Calculated properties

crystal, system, functional, remark, Ga 2p binding energy relative to the average for gallium in the defect-free film [eV]
amorphous InGaZnO₄ quenched at 270 K/ps, "Ga atom (neighbours O at 1.80, 1.83 and 1.90 Å; H at 1.58 Å; nearest metal In at 2.95 Å; 1.58 Å from the defect) at an O vacancy holding one H (charge +1; as H on metal; the missing O was bonded to 2 In and 1 Ga; nearest metals Ga at 1.9 Å, In at 2.1 Å, In at 2.5 Å, Ga at 3.5 Å and In at 3.5 Å)", r2SCAN ΔSCF, "not checked against measurements; a learned potential made the glass; without the cell's charged background, about 0.2 eV higher per unit of positive charge", 0.12